Calculated properties

Crystal; Symmetry; System; observed; Theory; Remark; E_surf [J/m2]
rutile-type ZrO₂(001); No. 136; 8.1 Å film; ZrO2 (monoclinic, P21/c): mean surface energy = 2.9 J/m² (surface enthalpy, hydrated surface, averaged over facets, calorimetry on nanoparticles); PBE; -; 1.84
bcc Fe; Im-3m; (001) surface, 4.2 Å film; Fe (bcc, Im-3m): mean surface energy = 2.1 J/m²; SevenNet-l3i5 (machine-learned potential); -; 2.14
TiNbC2; P4/mmm; (110) surface, 4.4 Å film; -; r²SCAN; -; 1.80
β′-AgCd(110); -; 9.4 Å film; -; PET-OMAD-S (machine-learned potential); -; 0.86
w-BN(11-20); -; 5.1 Å film; -; PBE; -; 2.09
TiPtSiGe; Pmn21; (100) surface, 3.6 Å film; -; PET-OMAD-S (machine-learned potential); -; 1.40
NaCl-type HfC(001); -; 20.9 Å film; HfC (phase not stated): mean surface energy = 1.825 J/m² (1773 K, multiphase equilibrium); r²SCAN; doubtful: it includes the strain energy of another functional's geometry; 1.87
KIn₄(100); No. 139; 4.9 Å film; -; r2SCAN+D3(BJ); doubtful: it includes the strain energy of another functional's geometry; 0.55
Ag2GeS3; Cmc21; (100) surface, 11.7 Å film; -; PET-MAD-S 1.6 (machine-learned potential); -; 0.17
TiGeSi(110); No. 22; 6.3 Å film; -; LDA; doubtful: it includes the strain energy of another functional's geometry; 1.88
A-type Lu₂O₃(0001); -; 11.4 Å film; -; PBE; doubtful: it includes the strain energy of another functional's geometry; 0.61
EuGe2-type CaSi₂(11-20); -; 5.8 Å film; -; MACE-MPA-0 (machine-learned potential); -; 0.79
PdNiGeSi; Pmc21; (010) surface, 18.2 Å film; -; PBE; -; 1.41
TiCoSi; P-62m; (10-10) surface, 20.6 Å film; -; CHGNet 0.3.0 (machine-learned potential); -; 1.75
CuAl₃(11-20); No. 166; 5.7 Å film; -; EAM (force field); -; 1.18
Au2InSn; Pmn21; (100) surface, 4.0 Å film; -; PBE; doubtful: it includes the strain energy of another functional's geometry; 0.60
Rh(311); No. 225; 8.0 Å film; -; MEAM (force field); -; 2.95
Al₆As₅P(10-10); No. 157; 6.0 Å film; -; SCAN; doubtful: it includes the strain energy of another functional's geometry; 0.87
VMnC; I-4m2; (100) surface, 7.9 Å film; -; MACE-MPA-0 (machine-learned potential); -; 2.02
ordered SnS₁.₅Se₀.₅(110); No. 44; 5.2 Å film; -; PET-OMat-S (machine-learned potential); -; 0.25
wurtzite GaP(11-20); No. 186; 5.7 Å film; GaP (zinc-blende, F-43m): surface energy = 1.9 J/m² ((110) face); PET-OMAD-S (machine-learned potential); -; 0.83
Cu₂Al₃(010); No. 12; 4.4 Å film; -; EAM (force field); -; 1.45
pyrite-type GeO₂(001); -; 7.1 Å film; -; LDA; doubtful: it includes the strain energy of another functional's geometry; 2.04
Cu₂InScO₄(11-20); No. 164; 6.5 Å film; -; PBEsol; -; 0.96